{"compound": "Ta3Li9N8", "space_group": "No. 164", "method": "r²SCAN", "net magnetic moment [μB/atom]": 0.00}